Ag2MgSnO4 [C2/c] | r²SCAN+rVV10 | magnetic moment 0.00 μB/atom
Rb2CaCdF6 [Pmc21] | DFT-r2SCAN | computed least direct gap 5.10 eV
PbBi25MnThSe18S3 [P1] | r²SCAN+rVV10 | formation energy -0.42 eV/atom
BiMg2Te2 [P-3m1], (0001) surface | r²SCAN+rVV10 | surface energy 0.10 J/m2
Y6RuTe2 [P-62m] | r²SCAN+rVV10 | magnetic moment 0.00 μB/atom
spinel CdAl2O4, (311) surface | DFT-r2SCAN | ionization potential 5.92 eV
Ag3SF [P-1] | r²SCAN+rVV10 | formation energy -0.57 eV/atom
BaB4O7 [Pmn2_1] | DFT-r2SCAN | formation energy -2.81 eV/atom
Y4N2Te3 [Pnnm] | DFT-r2SCAN | shear modulus 37 GPa | Young's modulus 92 GPa
TiVO4 [Cmmm] | DFT-r2SCAN | largest atomic moment 0.81 μB | lead of parallel spins over the best other order -1 meV per magnetic atom
SnO2 [P21/c] | DFT-HSE06 | computed least direct gap 3.11 eV [experimental value: SnO2 (P42/mnm): band gap 3.7 eV (n-type)]
Cs2Ba2SrO4 [R-3m] | DFT-HSE06 | computed least direct gap 2.86 eV | computed band gap with spin-orbit coupling 2.60 eV
BaLa2CdSe5 [I4/mcm] | r²SCAN+rVV10 | density 6.01 g/cm³ | energy above competing phases 46 meV/atom | cohesive energy 4.80 eV/atom
K3AgMg4(PO4)4·4H2O [P1] | DFT-r2SCAN | volume 10.8 Å³/atom
HfTiO4 [I41md], interstitial H | the study of a defect in DD-RSH-CAM (with r²SCAN's lattice and size correction) | defect's donor level by DD-RSH-CAM, below the conduction-band bottom 1.63 eV | defect's deepest level by DD-RSH-CAM, from the nearer band edge 1.63 eV | formation energy of interstitial H⁺ at the valence-band top, from H2 gas, by DD-RSH-CAM -2.96 eV
Ni4RhGaAl4 [R3m] | HSE06+D3 | computed band gap 0.00 eV